DFT results

| Compound | System | Functional | Remark | Result |
|---|---|---|---|---|
| gaseous Cr(CO)4(PF3)⁺ | doublet, cation of: tetracarbonyl(trifluorophosphine)chromium | ωB97X-D3(BJ) | a ground state's spin is unsure | Cr partial atomic charge (Hirshfeld) 0.35 e; lowest Hirshfeld charge on any carbonyl ligand 0.10 e; highest net charge on an individual carbonyl ligand from Hirshfeld population analysis 0.12 e; net Hirshfeld charge of the PF3 fragment 0.21 e; Hirshfeld spin population on the Cr atom 0.91; minimum stockholder (Hirshfeld) spin population summed over C and O of one carbonyl ligand 0.01 |
| gaseous Cr(CO)4(PMe3)⁻ | doublet, anion of: tetracarbonyl(trimethylphosphine)chromium | ωB97X-D3(BJ) | - | Cr partial atomic charge (Hirshfeld) 0.09 e; lowest Hirshfeld charge on any carbonyl ligand -0.32 e; highest net charge on an individual carbonyl ligand from Hirshfeld population analysis -0.25 e; Hirshfeld charge on the PMe3 ligand 0.06 e; Hirshfeld spin population on the Cr atom 0.39; minimum stockholder (Hirshfeld) spin population summed over C and O of one carbonyl ligand -0.03 |
| gaseous Cr(CO)5(N2)⁻ | doublet, in loosely held pieces, anion of: pentacarbonyl(dinitrogen)chromium | ωB97X-D3(BJ) | - | Cr partial atomic charge (Hirshfeld) 0.13 e; Hirshfeld spin population on the Cr atom 0.33 |